{"compound": "monoclinic Ru₂Ir₃Co₂", "space_group": "C2/m", "system": "(100) surface plane, 8.7 Å thick", "method": "r²SCAN", "vacuum work function [eV]": 4.78}
{"compound": "alpha-GeSe", "space_group": "Pnma", "system": "Fe substituting for Ge, 1 in 16", "method": "r²SCAN", "remark": "doubtful: it includes the strain energy of another functional's geometry", "ΔE_sub [eV]": 0.53}